DFT results

compound  space group  case  method  calculated energy band gap [eV]
SnVTa2Se8  P3m1  -3% uniaxial deformation along [11-20]  r²SCAN  0.00
silver dicyanamide  Cmcm  -  vdW-DF-cx  2.92
Sr2SbTaO6  C2/m  at 6 GPa  r²SCAN  1.43
AlW4Ti5  P4/mmm  -  HSE12  0.00
Pb3Hg2S4Te  R3m  -  HSE  0.32
W2ReSSe5  Cm  +1.5% biaxial strain in the (001) plane  rev-vdW-DF2  0.00
CrTi4N5  I4/mmm  -  GGA-PBEsol  0.00
PbZnS2  P4/mmm  -  r²SCAN  0.00